Computed values

Cd1 Cu2 S1 Sn1 Te3 in Cm by HSE06+SOC => intrinsic conductivity per unit relaxation time (σ/τ) at T = 300 K 6.3e-06 ×10¹⁸ per Ω m s, intrinsic conductivity per unit relaxation time (σ/τ) at T = 600 K 0.0082 ×10¹⁸ per Ω m s, intrinsic conductivity per unit relaxation time (σ/τ) at T = 900 K 0.12 ×10¹⁸ per Ω m s
Ag1 Nd3 S7 Si1 in P6_3 by r2SCAN meta-GGA => u_rms of S along c at 298 K 0.088 Å, square root of the mean-square displacement (MSD) of S along an axis normal to c at 298 K 0.090 Å
CaZn2N2 in P-3m1 by r2SCAN meta-GGA => averaged Ca self-IFC 134 N/m, averaged Zn self-IFC 143 N/m, averaged N self-IFC 163 N/m
Ba6Te5S in C2/m by r²SCAN+rVV10 and r²SCAN => dimensionless Fröhlich hole–phonon coupling constant 2.30, hole polaron binding energy 45 meV, hole polaron effective mass 0.99 m₀, average LO phonon energy 19 meV